Computed values

Within PBEsol (partly with r²SCAN force constants) + T-matrix and Boltzmann transport, Nb at the Ga position (NbGa) in monoclinic Ga2O3 (octahedral Ga site, charge state +1, 1 unpaired electron, no phonon–free-carrier scattering, 1×10²⁰ cm⁻³) (remark: the same calculation in r2SCAN missed its lab check on dopants that give free carriers; the defect's scattering is probably a little low; leaves out scattering by the defect's spin or reorientation) is found to have an average inverse relaxation time for phonon-defect scattering at 1.5 THz of 0.81 ns⁻¹, an average inverse relaxation time for phonon-defect scattering at 2 THz of 5.4 ns⁻¹, an average inverse relaxation time for phonon-defect scattering at 3 THz of 53 ns⁻¹, an average inverse relaxation time for phonon-defect scattering at 4 THz of 42 ns⁻¹ and an average inverse relaxation time for phonon-defect scattering at 6 THz of 32 ns⁻¹.
An As interstitial (As_{i}) in GaN (charge state +3, free-carrier scattering neglected, defect concentration 1 × 10²⁰ cm⁻³) was studied in r²SCAN + T-matrix and Boltzmann transport (remark: this method missed its lab check on dopants that give free carriers; the defect's scattering is probably a little low), where its average inverse relaxation time for phonon-defect scattering at 1 THz equals 0.58 ns⁻¹, its average inverse relaxation time for phonon-defect scattering at 1.5 THz equals 38 ns⁻¹, its average inverse relaxation time for phonon-defect scattering at 2 THz equals 18 ns⁻¹, its average inverse relaxation time for phonon-defect scattering at 3 THz equals 69 ns⁻¹, its average inverse relaxation time for phonon-defect scattering at 4 THz equals 140 ns⁻¹ and its average inverse relaxation time for phonon-defect scattering at 6 THz equals 140 ns⁻¹.
Mo on In's site in wurtzite InN (P63mc) (charge +3, no free-carrier scattering, 1e20 defects/cm³) was studied in r²SCAN + T-matrix and Boltzmann transport (remark: this method missed its lab check on dopants that give free carriers; the defect's scattering is probably a little low; the change in the bonds probably reaches beyond the atoms calculated), where its average inverse relaxation time for phonon-defect scattering at 0.5 THz equals 0.021 ns⁻¹, its average inverse relaxation time for phonon-defect scattering at 1 THz equals 0.37 ns⁻¹, its average inverse relaxation time for phonon-defect scattering at 1.5 THz equals 2.2 ns⁻¹, its average inverse relaxation time for phonon-defect scattering at 2 THz equals 9.1 ns⁻¹, its average inverse relaxation time for phonon-defect scattering at 3 THz equals 67 ns⁻¹ and its average inverse relaxation time for phonon-defect scattering at 4 THz equals 90 ns⁻¹.
Within PBEsol (partly with r²SCAN force constants) + T-matrix and Boltzmann transport, Sr on Si's site in diamond cubic Si (Fd-3m) (charge +1, 1 unpaired electron, Sr relaxed off the site, no free-carrier scattering, 1e20 defects/cm³) (remark: the same calculation in r2SCAN missed its lab check on dopants that give free carriers; leaves out scattering by the defect's spin or reorientation; rough, as its spin state depends on the k-points; rough, as an atom is too loosely held to be harmonic; rough, as it relaxed to another structure than r2SCAN's; that move may be an artifact of one k-point; sensitive to a small gap between the defect's levels) is found to have an average inverse relaxation time for phonon-defect scattering at 1 THz of 260 ns⁻¹, an average inverse relaxation time for phonon-defect scattering at 1.5 THz of 9.9 ns⁻¹, an average inverse relaxation time for phonon-defect scattering at 2 THz of 170 ns⁻¹, an average inverse relaxation time for phonon-defect scattering at 3 THz of 240 ns⁻¹, an average inverse relaxation time for phonon-defect scattering at 4 THz of 220 ns⁻¹ and an average inverse relaxation time for phonon-defect scattering at 6 THz of 200 ns⁻¹.
An As interstitial (As_{i}) in ZnO (charge state +3, free-carrier scattering neglected, defect concentration 1 × 10²⁰ cm⁻³) was studied in r²SCAN + T-matrix and Boltzmann transport (remark: this method missed its lab check on dopants that give free carriers; the defect's scattering is probably a little low; the longest shear waves are probably too slow; its structure depends on the supercell's size), where its average inverse relaxation time for phonon-defect scattering at 0.5 THz equals 0.18 ns⁻¹ and its average inverse relaxation time for phonon-defect scattering at 1 THz equals 4.6 ns⁻¹.
A F interstitial (F_{i}) in monoclinic HfO2 (charge state -1, free-carrier scattering neglected, defect concentration 1 × 10²⁰ cm⁻³) was studied in HSE06 (partly with r²SCAN force constants) + T-matrix and Boltzmann transport (remark: the same calculation in r2SCAN missed its lab check on dopants that give free carriers; the defect's scattering is probably a little low; the host's anharmonic force constants fit less well than usual), where its average inverse relaxation time for phonon-defect scattering at 1.5 THz equals 9.6 ns⁻¹, its average inverse relaxation time for phonon-defect scattering at 2 THz equals 53 ns⁻¹, its average inverse relaxation time for phonon-defect scattering at 3 THz equals 55 ns⁻¹, its average inverse relaxation time for phonon-defect scattering at 4 THz equals 56 ns⁻¹, its average inverse relaxation time for phonon-defect scattering at 6 THz equals 90 ns⁻¹ and its average inverse relaxation time for phonon-defect scattering at 8 THz equals 98 ns⁻¹.
C on Zn's site in zinc-blende ZnSe (F-43m) (neutral, 1e20 defects/cm³) was studied in r²SCAN + T-matrix and Boltzmann transport (remark: this method missed its lab check), where its average inverse relaxation time for phonon-defect scattering at 0.5 THz equals 0.57 ns⁻¹, its average inverse relaxation time for phonon-defect scattering at 1 THz equals 20 ns⁻¹, its average inverse relaxation time for phonon-defect scattering at 1.5 THz equals 100 ns⁻¹, its average inverse relaxation time for phonon-defect scattering at 2 THz equals 43 ns⁻¹ and its average inverse relaxation time for phonon-defect scattering at 3 THz equals 53 ns⁻¹.
Within r²SCAN + T-matrix and Boltzmann transport, Ir at the C position (IrC) in 4H-SiC (P6_3mc) (4H polytype, C k site, charge state -1, Ir relaxed off-site, free-carrier scattering neglected, defect concentration 1×10²⁰ cm⁻³) (remark: this method missed its lab check on dopants that give free carriers; the defect's scattering is probably a little low) is found to have an average inverse relaxation time for phonon-defect scattering at 2 THz of 6.6 ns⁻¹, an average inverse relaxation time for phonon-defect scattering at 3 THz of 200 ns⁻¹, an average inverse relaxation time for phonon-defect scattering at 4 THz of 590 ns⁻¹, an average inverse relaxation time for phonon-defect scattering at 6 THz of 94 ns⁻¹, an average inverse relaxation time for phonon-defect scattering at 8 THz of 110 ns⁻¹ and an average inverse relaxation time for phonon-defect scattering at 12 THz of 130 ns⁻¹.
Within HSE06 (partly with r²SCAN force constants) + T-matrix and Boltzmann transport, Pd at the Al position (PdAl) in AlN (charge state -3, free-carrier scattering neglected, defect concentration 1 × 10²⁰ cm⁻³) (remark: the same calculation in r2SCAN missed its lab check on dopants that give free carriers; the defect's scattering is probably a little low; from a small supercell, whose images affect the defect strongly; rough, as an atom is too loosely held to be harmonic) is found to have an average inverse relaxation time for phonon-defect scattering at 2 THz of 5.0 ns⁻¹, an average inverse relaxation time for phonon-defect scattering at 3 THz of 120 ns⁻¹, an average inverse relaxation time for phonon-defect scattering at 4 THz of 59 ns⁻¹, an average inverse relaxation time for phonon-defect scattering at 6 THz of 160 ns⁻¹, an average inverse relaxation time for phonon-defect scattering at 8 THz of 190 ns⁻¹ and an average inverse relaxation time for phonon-defect scattering at 12 THz of 190 ns⁻¹.
Within PBEsol (partly with r²SCAN force constants) + T-matrix and Boltzmann transport, As at the O position (AsO) in alpha-Al2O3 (R-3c) (1 × 10²⁰ cm⁻³ neutral defects, each with 1 unpaired spin) (remark: the same calculation in r2SCAN missed its lab check; leaves out scattering by the defect's spin or reorientation) is found to have an average inverse relaxation time for phonon-defect scattering at 2 THz of 3.3 ns⁻¹, an average inverse relaxation time for phonon-defect scattering at 3 THz of 120 ns⁻¹, an average inverse relaxation time for phonon-defect scattering at 4 THz of 160 ns⁻¹, an average inverse relaxation time for phonon-defect scattering at 6 THz of 240 ns⁻¹, an average inverse relaxation time for phonon-defect scattering at 8 THz of 190 ns⁻¹ and an average inverse relaxation time for phonon-defect scattering at 12 THz of 210 ns⁻¹.
Hf at the Al position (HfAl) in AlSb (charge state +1, free-carrier scattering neglected, defect concentration 1 × 10²⁰ cm⁻³) was studied in r²SCAN + T-matrix and Boltzmann transport (remark: this method missed its lab check on dopants that give free carriers; the defect's scattering is probably a little low), where its average inverse relaxation time for phonon-defect scattering at 0.5 THz equals 0.25 ns⁻¹, its average inverse relaxation time for phonon-defect scattering at 1 THz equals 9.3 ns⁻¹, its average inverse relaxation time for phonon-defect scattering at 1.5 THz equals 160 ns⁻¹, its average inverse relaxation time for phonon-defect scattering at 2 THz equals 81 ns⁻¹ and its average inverse relaxation time for phonon-defect scattering at 3 THz equals 52 ns⁻¹.
Within r²SCAN + T-matrix and Boltzmann transport, Er replacing In in rhombohedral ZnInGaO4 (#160) (ordered model, neutral, 1e20 defects/cm³) (remark: this method missed its lab check; the real, disordered material conducts heat much less well) is found to have an average inverse relaxation time for phonon-defect scattering at 2 THz of 45 ns⁻¹.
Within HSE06 (partly with r²SCAN force constants) + T-matrix and Boltzmann transport, B at the Si position (BSi) in β-Si3N4 (1 × 10²⁰ cm⁻³ neutral defects, each with 1 unpaired spin) (remark: the same calculation in r2SCAN missed its lab check; leaves out scattering by the defect's spin or reorientation; this method makes the pure crystal's conductivity far too high) is found to have an average inverse relaxation time for phonon-defect scattering at 2 THz of 0.15 ns⁻¹, an average inverse relaxation time for phonon-defect scattering at 3 THz of 0.91 ns⁻¹, an average inverse relaxation time for phonon-defect scattering at 4 THz of 2.1 ns⁻¹, an average inverse relaxation time for phonon-defect scattering at 6 THz of 23 ns⁻¹, an average inverse relaxation time for phonon-defect scattering at 8 THz of 71 ns⁻¹ and an average inverse relaxation time for phonon-defect scattering at 12 THz of 85 ns⁻¹.